Relaxed structures from a DFT study of Mg at the Σ13 (510)[001] symmetric tilt grain boundary in fcc Al

They can include metastable forms and reference structures, such as a clean host or a free molecule. Learned potentials proposed many of the starting structures, and made any amorphous part.

A periodic cell (Al204), relaxed in r2SCAN with the first 30 atoms held:
204
Lattice="11.984 0 0 0 10.1844 0 0 0 27.3918" pbc="T T T"
Al 0.999 0.685 0.149
Al 4.993 0.685 0.149
Al 8.988 0.685 0.149
Al 0.999 6.846 0.127
Al 4.993 6.846 0.127
Al 8.988 6.846 0.127
Al 2.996 8.912 0.15
Al 6.991 8.912 0.15
Al 10.985 8.912 0.15
Al 2.996 4.814 0.486
Al 6.991 4.814 0.486
Al 10.985 4.814 0.486
Al 0.999 2.981 1.488
Al 4.993 2.981 1.488
Al 8.988 2.981 1.488
Al 2.996 0.987 1.898
Al 6.991 0.987 1.898
Al 10.985 0.987 1.898
Al 2.996 7.18 25.396
Al 6.991 7.18 25.396
Al 10.985 7.18 25.396
Al 0.999 9.129 25.543
Al 4.993 9.129 25.543
Al 8.988 9.129 25.543
Al 2.996 1.048 25.821
Al 6.991 1.048 25.821
Al 10.985 1.048 25.821
Al 0.999 3.084 26.283
Al 4.993 3.084 26.283
Al 8.988 3.084 26.283
Al 0.999 9.089 2.149
Al 4.994 9.09 2.149
Al 8.988 9.09 2.149
Al 2.997 7.156 2.313
Al 6.992 7.156 2.312
Al 10.986 7.157 2.313
Al 0.998 5.33 2.743
Al 4.992 5.329 2.743
Al 8.988 5.33 2.743
Al 2.997 3.382 3.296
Al 6.992 3.382 3.296
Al 10.987 3.382 3.296
Al 0.996 1.349 3.772
Al 4.991 1.349 3.772
Al 8.986 1.349 3.772
Al 2.997 9.533 4.092
Al 6.991 9.532 4.092
Al 10.986 9.533 4.092
Al 0.998 7.583 4.418
Al 4.993 7.582 4.418
Al 8.988 7.583 4.418
Al 2.994 5.679 4.797
Al 6.989 5.68 4.797
Al 10.984 5.68 4.797
Al 0.995 3.741 5.233
Al 4.99 3.742 5.232
Al 8.985 3.741 5.232
Al 2.994 1.761 5.652
Al 6.989 1.761 5.651
Al 10.984 1.761 5.651
Al 0.994 9.961 6.036
Al 4.989 9.96 6.036
Al 8.984 9.961 6.036
Al 2.993 7.992 6.404
Al 6.987 7.993 6.404
Al 10.982 7.993 6.404
Al 0.995 6.048 6.8
Al 4.989 6.048 6.799
Al 8.984 6.049 6.799
Al 2.993 4.109 7.19
Al 6.987 4.11 7.189
Al 10.982 4.109 7.189
Al 0.993 2.165 7.599
Al 4.987 2.165 7.599
Al 8.982 2.165 7.599
Al 2.99 0.193 7.976
Al 6.984 0.193 7.976
Al 10.98 0.193 7.976
Al 0.991 8.396 8.351
Al 4.985 8.397 8.351
Al 8.979 8.397 8.351
Al 2.991 6.422 8.758
Al 6.985 6.423 8.757
Al 10.98 6.422 8.758
Al 0.992 4.484 9.205
Al 4.987 4.484 9.205
Al 8.981 4.484 9.204
Al 2.989 2.572 9.559
Al 6.984 2.571 9.558
Al 10.978 2.572 9.559
Al 0.989 0.622 9.915
Al 4.984 0.622 9.915
Al 8.979 0.622 9.915
Al 2.987 8.808 10.253
Al 6.982 8.808 10.253
Al 10.976 8.809 10.252
Al 0.991 6.785 10.711
Al 4.986 6.786 10.711
Al 8.98 6.785 10.71
Al 2.991 4.837 11.222
Al 6.986 4.837 11.221
Al 10.979 4.838 11.221
Al 0.99 3.025 11.691
Al 4.985 3.024 11.691
Al 8.979 3.023 11.689
Al 2.986 1.077 11.843
Al 6.981 1.076 11.842
Al 10.976 1.076 11.842
Al 0.986 9.152 12.117
Al 4.98 9.153 12.118
Al 8.975 9.152 12.118
Al 2.992 7.111 12.585
Al 6.987 7.111 12.585
Al 10.981 7.112 12.584
Al 0.986 1.293 13.848
Al 4.981 1.293 13.848
Al 8.974 1.293 13.847
Al 2.981 3.354 13.814
Al 6.975 3.354 13.813
Al 10.97 3.354 13.813
Al 2.981 9.514 13.846
Al 6.976 9.513 13.846
Al 10.97 9.514 13.846
Al 0.982 5.374 14.236
Al 4.976 5.375 14.234
Al 8.971 5.375 14.236
Al 2.978 7.216 15.193
Al 6.972 7.217 15.193
Al 10.967 7.216 15.192
Al 0.983 9.21 15.6
Al 4.977 9.21 15.6
Al 8.973 9.21 15.6
Al 10.971 1.105 15.85
Al 2.983 1.105 15.85
Al 6.978 1.104 15.85
Al 0.986 3.034 16.019
Al 4.981 3.034 16.019
Al 8.975 3.035 16.019
Al 2.98 4.865 16.451
Al 6.974 4.866 16.451
Al 10.969 4.865 16.451
Al 0.985 6.817 17.005
Al 4.979 6.817 17.005
Al 8.975 6.817 17.005
Al 2.982 8.848 17.473
Al 6.976 8.848 17.472
Al 10.971 8.847 17.473
Al 0.986 0.662 17.797
Al 4.982 0.662 17.797
Al 8.977 0.662 17.797
Al 2.984 2.612 18.124
Al 6.98 2.612 18.124
Al 10.973 2.612 18.124
Al 0.986 4.518 18.505
Al 4.981 4.518 18.505
Al 8.976 4.518 18.505
Al 2.982 6.457 18.937
Al 6.976 6.457 18.938
Al 10.972 6.457 18.938
Al 0.988 8.436 19.353
Al 4.983 8.436 19.353
Al 8.977 8.436 19.353
Al 2.986 0.236 19.739
Al 6.98 0.236 19.739
Al 10.975 0.236 19.739
Al 0.992 2.205 20.112
Al 4.987 2.205 20.112
Al 8.982 2.205 20.112
Al 2.989 4.15 20.506
Al 6.984 4.149 20.506
Al 10.978 4.15 20.506
Al 0.991 6.091 20.895
Al 4.985 6.09 20.895
Al 8.98 6.091 20.895
Al 2.989 8.033 21.3
Al 6.984 8.033 21.3
Al 10.978 8.033 21.3
Al 0.994 10.007 21.68
Al 4.989 10.007 21.68
Al 8.983 10.007 21.68
Al 2.992 1.804 22.057
Al 6.986 1.803 22.057
Al 10.981 1.804 22.057
Al 0.998 3.777 22.463
Al 4.992 3.777 22.463
Al 8.987 3.777 22.463
Al 2.994 5.715 22.911
Al 6.989 5.715 22.911
Al 10.984 5.715 22.911
Al 0.996 7.629 23.263
Al 4.991 7.629 23.264
Al 8.985 7.628 23.264
Al 2.994 9.58 23.616
Al 6.988 9.579 23.617
Al 10.982 9.58 23.616
Al 0.998 1.394 23.958
Al 4.993 1.394 23.958
Al 8.988 1.394 23.958
Al 2.993 3.416 24.413
Al 6.987 3.416 24.413
Al 10.982 3.416 24.413
Al 1.001 5.364 24.933
Al 4.995 5.364 24.933
Al 8.99 5.364 24.933

A periodic cell (Al203Mg), relaxed in r2SCAN with the first 30 atoms held:
204
Lattice="11.984 0 0 0 10.1844 0 0 0 27.3918" pbc="T T T"
Al 0.999 0.685 0.149
Al 4.993 0.685 0.149
Al 8.988 0.685 0.149
Al 0.999 6.846 0.127
Al 4.993 6.846 0.127
Al 8.988 6.846 0.127
Al 2.996 8.912 0.15
Al 6.991 8.912 0.15
Al 10.985 8.912 0.15
Al 2.996 4.814 0.486
Al 6.991 4.814 0.486
Al 10.985 4.814 0.486
Al 0.999 2.981 1.488
Al 4.993 2.981 1.488
Al 8.988 2.981 1.488
Al 2.996 0.987 1.898
Al 6.991 0.987 1.898
Al 10.985 0.987 1.898
Al 2.996 7.18 25.396
Al 6.991 7.18 25.396
Al 10.985 7.18 25.396
Al 0.999 9.129 25.543
Al 4.993 9.129 25.543
Al 8.988 9.129 25.543
Al 2.996 1.047 25.821
Al 6.991 1.047 25.821
Al 10.985 1.047 25.821
Al 0.999 3.084 26.283
Al 4.993 3.084 26.283
Al 8.988 3.084 26.283
Al 4.994 9.09 2.149
Al 8.988 9.09 2.149
Al 0.997 9.092 2.15
Al 2.996 7.157 2.312
Al 6.992 7.156 2.313
Al 10.986 7.157 2.314
Al 0.996 5.331 2.743
Al 4.991 5.331 2.742
Al 8.988 5.331 2.741
Al 2.997 3.385 3.296
Al 6.991 3.385 3.296
Al 10.987 3.385 3.297
Al 0.995 1.352 3.774
Al 4.99 1.353 3.772
Al 8.987 1.352 3.773
Al 2.995 9.536 4.093
Al 6.991 9.535 4.091
Al 10.985 9.536 4.093
Al 0.996 7.586 4.42
Al 4.992 7.585 4.419
Al 8.989 7.585 4.418
Al 2.991 5.682 4.798
Al 6.988 5.684 4.796
Al 10.985 5.683 4.798
Al 0.994 3.747 5.237
Al 4.989 3.747 5.231
Al 8.986 3.747 5.233
Al 6.989 1.768 5.648
Al 2.992 1.768 5.652
Al 10.985 1.769 5.653
Al 0.993 9.965 6.038
Al 4.987 9.967 6.032
Al 8.986 9.968 6.033
Al 2.99 7.997 6.407
Al 6.988 7.998 6.397
Al 10.983 7.997 6.407
Al 0.993 6.054 6.807
Al 4.986 6.053 6.799
Al 8.989 6.053 6.799
Al 2.989 4.117 7.198
Al 6.987 4.115 7.188
Al 10.984 4.118 7.197
Al 0.991 2.177 7.606
Al 4.984 2.174 7.595
Al 8.983 2.175 7.597
Al 2.988 0.205 7.974
Al 6.985 0.2 7.967
Al 10.98 0.204 7.974
Al 4.981 8.405 8.343
Al 8.985 8.405 8.344
Al 0.989 8.4 8.357
Al 6.984 6.426 8.739
Al 2.984 6.427 8.775
Al 10.984 6.428 8.774
Al 0.99 4.499 9.229
Al 4.986 4.488 9.206
Al 8.98 4.489 9.206
Al 2.985 2.59 9.571
Al 6.983 2.578 9.552
Al 10.98 2.588 9.57
Al 0.988 0.628 9.917
Al 4.981 0.634 9.904
Al 8.981 0.634 9.904
Al 2.982 8.82 10.246
Al 6.982 8.816 10.237
Al 10.979 8.819 10.246
Al 5.003 6.793 10.685
Al 8.961 6.795 10.684
Al 0.99 6.786 10.768
Al 6.986 4.841 11.218
Al 3.001 4.846 11.275
Al 10.966 4.847 11.27
Al 0.989 3.023 11.701
Al 4.995 3.022 11.688
Al 8.97 3.02 11.686
Al 2.989 1.08 11.837
Al 6.98 1.076 11.836
Al 10.974 1.079 11.838
Al 0.984 9.16 12.132
Al 4.993 9.177 12.102
Al 8.963 9.177 12.103
Al 6.985 7.116 12.575
Al 3.088 7.176 12.562
Al 10.88 7.179 12.558
Al 0.985 1.285 13.849
Al 5.006 1.276 13.85
Al 8.951 1.275 13.85
Al 3.04 3.261 13.829
Al 10.915 3.264 13.832
Al 6.976 3.351 13.816
Mg 0.987 5.391 13.844
Al 2.994 9.533 13.848
Al 6.976 9.499 13.848
Al 10.957 9.533 13.849
Al 4.962 5.357 14.188
Al 8.986 5.358 14.199
Al 3.009 7.231 15.188
Al 6.972 7.2 15.183
Al 10.94 7.228 15.184
Al 0.984 9.2 15.587
Al 4.983 9.206 15.606
Al 8.967 9.203 15.604
Al 2.983 1.095 15.861
Al 6.979 1.092 15.858
Al 10.972 1.095 15.862
Al 0.987 3.04 15.998
Al 4.991 3.023 16.022
Al 8.967 3.023 16.022
Al 2.99 4.863 16.426
Al 6.975 4.859 16.446
Al 10.963 4.862 16.426
Al 0.987 6.808 16.974
Al 4.988 6.812 17.012
Al 8.967 6.809 17.006
Al 2.978 8.845 17.475
Al 6.978 8.841 17.475
Al 10.976 8.845 17.472
Al 0.987 0.659 17.792
Al 4.981 0.655 17.804
Al 8.977 0.654 17.803
Al 2.985 2.611 18.123
Al 6.978 2.609 18.133
Al 10.974 2.61 18.125
Al 0.988 4.518 18.487
Al 4.979 4.514 18.499
Al 8.977 4.513 18.5
Al 2.981 6.455 18.931
Al 6.978 6.451 18.944
Al 10.975 6.454 18.931
Al 0.988 8.431 19.348
Al 4.982 8.433 19.356
Al 8.979 8.431 19.355
Al 2.984 0.234 19.74
Al 6.98 0.232 19.742
Al 10.977 0.234 19.739
Al 0.993 2.204 20.11
Al 4.984 2.204 20.112
Al 8.983 2.203 20.111
Al 2.988 4.148 20.503
Al 6.984 4.147 20.505
Al 10.981 4.146 20.503
Al 0.992 6.088 20.893
Al 4.982 6.087 20.894
Al 8.982 6.087 20.894
Al 2.988 8.03 21.298
Al 6.983 8.028 21.301
Al 10.979 8.03 21.298
Al 0.995 10.005 21.678
Al 4.987 10.005 21.681
Al 8.985 10.005 21.681
Al 2.991 1.802 22.056
Al 6.986 1.801 22.061
Al 10.982 1.801 22.057
Al 0.999 3.776 22.462
Al 4.992 3.776 22.462
Al 8.986 3.776 22.462
Al 2.995 5.714 22.91
Al 6.989 5.714 22.91
Al 10.985 5.713 22.91
Al 0.998 7.627 23.264
Al 4.99 7.627 23.264
Al 8.985 7.627 23.264
Al 2.994 9.578 23.617
Al 6.988 9.578 23.616
Al 10.983 9.578 23.617
Al 1 1.393 23.957
Al 4.992 1.393 23.957
Al 8.987 1.393 23.957
Al 2.993 3.414 24.412
Al 6.987 3.415 24.412
Al 10.982 3.416 24.414
Al 1.003 5.365 24.934
Al 4.994 5.364 24.934
Al 8.989 5.363 24.933

A periodic cell (Al203Mg), relaxed in r2SCAN with the first 30 atoms held:
204
Lattice="11.984 0 0 0 10.1844 0 0 0 27.3918" pbc="T T T"
Al 0.999 0.685 0.149
Al 4.993 0.685 0.149
Al 8.988 0.685 0.149
Al 0.999 6.846 0.127
Al 4.993 6.846 0.127
Al 8.988 6.846 0.127
Al 2.996 8.912 0.15
Al 6.991 8.912 0.15
Al 10.985 8.912 0.15
Al 2.996 4.814 0.486
Al 6.991 4.814 0.486
Al 10.985 4.814 0.486
Al 0.999 2.981 1.488
Al 4.993 2.981 1.488
Al 8.988 2.981 1.488
Al 2.996 0.987 1.898
Al 6.991 0.987 1.898
Al 10.985 0.987 1.898
Al 2.996 7.18 25.396
Al 6.991 7.18 25.396
Al 10.985 7.18 25.396
Al 0.999 9.129 25.543
Al 4.993 9.129 25.543
Al 8.988 9.129 25.543
Al 2.996 1.047 25.821
Al 6.991 1.047 25.821
Al 10.985 1.047 25.821
Al 0.999 3.084 26.283
Al 4.993 3.084 26.283
Al 8.988 3.084 26.283
Al 0.999 9.088 2.146
Al 4.993 9.086 2.145
Al 8.989 9.088 2.146
Al 2.996 7.155 2.307
Al 6.993 7.154 2.309
Al 10.986 7.155 2.31
Al 0.998 5.327 2.737
Al 4.994 5.328 2.736
Al 8.989 5.328 2.737
Al 2.997 3.378 3.29
Al 6.993 3.38 3.29
Al 10.987 3.378 3.29
Al 0.996 1.342 3.767
Al 4.992 1.342 3.767
Al 8.987 1.343 3.767
Al 2.996 9.526 4.085
Al 6.992 9.526 4.086
Al 10.985 9.527 4.087
Al 0.997 7.577 4.41
Al 4.994 7.577 4.409
Al 8.988 7.577 4.412
Al 2.993 5.673 4.786
Al 6.991 5.675 4.787
Al 10.983 5.674 4.787
Al 0.994 3.732 5.222
Al 4.991 3.733 5.222
Al 8.985 3.734 5.222
Al 2.993 1.748 5.641
Al 6.991 1.75 5.642
Al 10.982 1.75 5.642
Al 0.994 9.949 6.028
Al 4.991 9.948 6.029
Al 8.985 9.95 6.028
Al 2.991 7.982 6.389
Al 6.987 7.983 6.397
Al 10.982 7.983 6.397
Al 0.992 6.04 6.784
Al 4.992 6.039 6.783
Al 8.985 6.038 6.79
Al 2.992 4.095 7.165
Al 6.993 4.097 7.173
Al 10.978 4.096 7.174
Al 0.988 2.144 7.579
Al 4.991 2.143 7.58
Al 8.983 2.151 7.586
Al 2.989 0.168 7.967
Al 6.985 0.177 7.967
Al 10.98 0.177 7.967
Al 0.99 8.379 8.34
Al 4.986 8.379 8.341
Al 8.981 8.382 8.346
Al 2.991 6.413 8.728
Al 6.99 6.409 8.746
Al 10.978 6.41 8.746
Al 0.983 4.469 9.163
Al 4.996 4.469 9.165
Al 8.982 4.472 9.195
Al 2.989 2.533 9.514
Al 6.991 2.553 9.538
Al 10.972 2.553 9.538
Al 0.987 0.59 9.9
Al 4.987 0.591 9.901
Al 8.979 0.604 9.899
Al 10.977 8.788 10.249
Al 2.987 8.779 10.257
Al 6.982 8.788 10.25
Al 0.991 6.77 10.696
Al 4.987 6.77 10.696
Al 8.983 6.77 10.718
Al 2.99 4.819 11.102
Al 6.983 4.824 11.204
Al 10.988 4.825 11.203
Al 0.981 2.969 11.602
Al 4.997 2.97 11.603
Al 8.982 3.016 11.677
Al 2.988 1.046 11.824
Al 6.996 1.055 11.825
Al 10.964 1.054 11.824
Al 0.985 9.121 12.119
Al 4.983 9.119 12.119
Al 8.976 9.134 12.113
Al 2.99 7.017 12.606
Al 6.979 7.086 12.604
Al 10.993 7.088 12.602
Al 0.973 1.28 13.833
Al 4.997 1.28 13.833
Al 8.976 1.31 13.841
Al 6.948 3.367 13.788
Al 11.002 3.367 13.787
Mg 2.985 3.48 13.788
Al 2.982 9.488 13.838
Al 6.985 9.518 13.842
Al 10.964 9.517 13.842
Al 8.973 5.366 14.247
Al 0.879 5.48 14.377
Al 5.083 5.481 14.382
Al 2.979 7.216 15.212
Al 7.026 7.253 15.219
Al 10.917 7.253 15.217
Al 0.981 9.216 15.598
Al 4.982 9.215 15.598
Al 8.973 9.245 15.617
Al 2.984 1.108 15.843
Al 6.981 1.118 15.85
Al 10.97 1.118 15.848
Al 0.974 3.046 16.036
Al 4.997 3.047 16.039
Al 8.976 3.046 16.018
Al 2.983 4.885 16.511
Al 6.998 4.885 16.487
Al 10.948 4.885 16.483
Al 0.976 6.839 17.024
Al 4.99 6.839 17.025
Al 8.976 6.84 17.048
Al 2.983 8.858 17.476
Al 6.974 8.866 17.49
Al 10.975 8.866 17.489
Al 0.987 0.671 17.8
Al 4.985 0.671 17.8
Al 8.976 0.68 17.813
Al 2.986 2.613 18.137
Al 6.981 2.62 18.133
Al 10.971 2.621 18.131
Al 0.983 4.529 18.521
Al 4.987 4.529 18.523
Al 8.977 4.523 18.528
Al 2.983 6.471 18.951
Al 6.975 6.47 18.957
Al 10.975 6.469 18.956
Al 0.991 8.447 19.365
Al 4.982 8.447 19.366
Al 8.978 8.447 19.366
Al 2.987 0.245 19.745
Al 10.977 0.25 19.749
Al 6.979 0.251 19.75
Al 0.992 2.212 20.12
Al 4.99 2.212 20.12
Al 8.981 2.214 20.124
Al 2.991 4.158 20.517
Al 6.984 4.157 20.52
Al 10.977 4.158 20.519
Al 0.992 6.099 20.903
Al 4.986 6.098 20.905
Al 8.979 6.098 20.906
Al 2.99 8.04 21.309
Al 6.982 8.042 21.31
Al 10.98 8.042 21.31
Al 0.995 10.014 21.685
Al 4.989 10.016 21.685
Al 8.983 10.015 21.69
Al 2.993 1.811 22.063
Al 6.986 1.811 22.065
Al 10.98 1.811 22.065
Al 0.998 3.783 22.471
Al 4.993 3.783 22.472
Al 8.987 3.783 22.473
Al 2.996 5.722 22.918
Al 6.989 5.721 22.917
Al 10.983 5.722 22.919
Al 0.995 7.634 23.268
Al 4.992 7.633 23.268
Al 8.985 7.632 23.268
Al 2.995 9.584 23.619
Al 6.987 9.585 23.62
Al 10.984 9.585 23.62
Al 0.997 1.398 23.961
Al 4.993 1.398 23.961
Al 8.987 1.399 23.962
Al 2.994 3.421 24.42
Al 6.987 3.42 24.421
Al 10.982 3.42 24.421
Al 0.999 5.366 24.939
Al 4.994 5.366 24.94
Al 8.989 5.366 24.94

A periodic cell (Al203Mg), relaxed in r2SCAN with the first 30 atoms held:
204
Lattice="11.984 0 0 0 10.1844 0 0 0 27.3918" pbc="T T T"
Al 0.999 0.685 0.149
Al 4.993 0.685 0.149
Al 8.988 0.685 0.149
Al 0.999 6.846 0.127
Al 4.993 6.846 0.127
Al 8.988 6.846 0.127
Al 2.996 8.912 0.15
Al 6.991 8.912 0.15
Al 10.985 8.912 0.15
Al 2.996 4.814 0.486
Al 6.991 4.814 0.486
Al 10.985 4.814 0.486
Al 0.999 2.981 1.488
Al 4.993 2.981 1.488
Al 8.988 2.981 1.488
Al 2.996 0.987 1.898
Al 6.991 0.987 1.898
Al 10.985 0.987 1.898
Al 2.996 7.18 25.396
Al 6.991 7.18 25.396
Al 10.985 7.18 25.396
Al 0.999 9.129 25.543
Al 4.993 9.129 25.543
Al 8.988 9.129 25.543
Al 2.996 1.047 25.821
Al 6.991 1.047 25.821
Al 10.985 1.047 25.821
Al 0.999 3.084 26.283
Al 4.993 3.084 26.283
Al 8.988 3.084 26.283
Al 0.998 9.091 2.147
Al 4.992 9.093 2.147
Al 8.989 9.092 2.148
Al 2.996 7.159 2.311
Al 6.991 7.159 2.312
Al 10.986 7.159 2.31
Al 0.995 5.333 2.735
Al 4.993 5.333 2.737
Al 8.985 5.333 2.735
Al 2.996 3.386 3.293
Al 6.991 3.386 3.29
Al 10.987 3.385 3.291
Al 0.994 1.354 3.77
Al 4.99 1.353 3.769
Al 8.986 1.354 3.769
Al 2.995 9.539 4.089
Al 6.99 9.538 4.086
Al 10.986 9.539 4.089
Al 0.995 7.588 4.412
Al 4.991 7.589 4.411
Al 8.989 7.589 4.412
Al 2.993 5.686 4.79
Al 6.989 5.686 4.786
Al 10.982 5.685 4.79
Al 0.994 3.747 5.227
Al 4.99 3.749 5.223
Al 8.985 3.746 5.224
Al 2.991 1.767 5.649
Al 6.989 1.768 5.645
Al 10.983 1.768 5.647
Al 0.993 9.97 6.036
Al 4.987 9.971 6.031
Al 8.985 9.971 6.031
Al 2.99 8.005 6.395
Al 6.986 8.002 6.397
Al 10.982 8.005 6.395
Al 0.993 6.061 6.787
Al 4.988 6.059 6.787
Al 8.984 6.058 6.787
Al 2.994 4.118 7.182
Al 6.986 4.114 7.171
Al 10.976 4.117 7.18
Al 0.991 2.172 7.599
Al 4.988 2.17 7.594
Al 8.98 2.17 7.594
Al 2.988 0.204 7.975
Al 6.984 0.205 7.967
Al 10.98 0.204 7.974
Al 4.983 8.412 8.34
Al 8.98 8.412 8.339
Al 0.99 8.408 8.355
Al 2.992 6.443 8.737
Al 6.984 6.437 8.738
Al 10.976 6.444 8.735
Al 0.99 4.504 9.179
Al 5.008 4.493 9.181
Al 8.957 4.493 9.177
Al 2.994 2.585 9.565
Al 6.984 2.577 9.559
Al 10.97 2.583 9.563
Al 0.988 0.632 9.925
Al 4.984 0.632 9.916
Al 8.977 0.633 9.914
Al 6.98 8.829 10.248
Al 2.985 8.815 10.251
Al 10.978 8.813 10.251
Al 0.99 6.768 10.72
Al 5.01 6.818 10.69
Al 8.955 6.819 10.686
Al 10.882 4.9 11.143
Al 6.985 4.838 11.22
Al 3.087 4.9 11.152
Al 4.983 3.018 11.703
Al 8.982 3.022 11.704
Al 6.981 1.081 11.848
Mg 0.989 3.157 11.787
Al 2.993 1.066 11.855
Al 10.969 1.063 11.852
Al 0.985 9.137 12.121
Al 4.98 9.158 12.12
Al 8.975 9.157 12.117
Al 3.007 7.114 12.58
Al 6.987 7.108 12.589
Al 10.96 7.111 12.579
Al 6.977 3.345 13.825
Al 6.977 9.503 13.85
Al 0.986 1.261 13.891
Al 4.992 1.278 13.862
Al 8.964 1.278 13.862
Al 3.038 3.334 13.903
Al 10.916 3.337 13.901
Al 2.985 9.496 13.857
Al 10.966 9.496 13.857
Al 0.986 5.322 14.273
Al 4.994 5.371 14.261
Al 8.957 5.375 14.259
Al 2.969 7.191 15.192
Al 6.974 7.21 15.2
Al 10.979 7.19 15.19
Al 0.983 9.185 15.611
Al 4.979 9.192 15.609
Al 8.972 9.192 15.609
Al 2.992 1.08 15.874
Al 6.977 1.087 15.865
Al 10.965 1.078 15.874
Al 4.989 3.016 16.047
Al 8.966 3.017 16.047
Al 0.988 3.003 16.067
Al 2.979 4.849 16.474
Al 10.971 4.849 16.473
Al 6.975 4.855 16.46
Al 0.986 6.798 17.019
Al 4.975 6.801 17.009
Al 8.98 6.8 17.008
Al 2.985 8.827 17.48
Al 6.977 8.834 17.482
Al 10.97 8.828 17.48
Al 0.989 0.641 17.812
Al 4.984 0.646 17.809
Al 8.974 0.645 17.809
Al 2.987 2.595 18.145
Al 6.979 2.598 18.139
Al 10.972 2.595 18.144
Al 0.988 4.504 18.524
Al 4.982 4.506 18.518
Al 8.975 4.506 18.517
Al 2.985 6.445 18.95
Al 6.977 6.445 18.941
Al 10.971 6.444 18.948
Al 0.989 8.421 19.361
Al 4.983 8.423 19.36
Al 8.977 8.422 19.361
Al 2.989 0.223 19.746
Al 6.98 0.224 19.749
Al 10.974 0.221 19.746
Al 0.994 2.193 20.124
Al 4.989 2.195 20.122
Al 8.98 2.195 20.122
Al 2.99 4.14 20.516
Al 6.984 4.141 20.513
Al 10.978 4.14 20.516
Al 0.993 6.081 20.905
Al 4.987 6.082 20.902
Al 8.979 6.081 20.903
Al 2.99 8.024 21.307
Al 6.984 8.024 21.306
Al 10.978 8.024 21.306
Al 0.996 9.998 21.684
Al 4.989 9.998 21.684
Al 8.982 9.998 21.685
Al 2.993 1.795 22.062
Al 6.986 1.797 22.063
Al 10.98 1.796 22.064
Al 0.999 3.77 22.471
Al 4.993 3.77 22.469
Al 8.986 3.772 22.47
Al 2.995 5.709 22.916
Al 6.989 5.71 22.915
Al 10.983 5.71 22.917
Al 0.997 7.623 23.268
Al 4.991 7.624 23.266
Al 8.985 7.624 23.266
Al 2.993 9.575 23.619
Al 6.988 9.575 23.619
Al 10.983 9.574 23.619
Al 0.999 1.389 23.96
Al 4.993 1.39 23.961
Al 8.987 1.39 23.96
Al 2.994 3.412 24.415
Al 6.987 3.414 24.416
Al 10.982 3.413 24.418
Al 1.001 5.363 24.939
Al 4.995 5.362 24.937
Al 8.989 5.363 24.939
